DFT results

- triclinic Cr2Ba3O7 in P-1: r²SCAN+U net magnetization 0.0 μB/atom